Simulation summary

K₃Sb₂N₂O₆F₇ (#12) by r2SCANh => net magnetic moment μ 0.00 μB per atom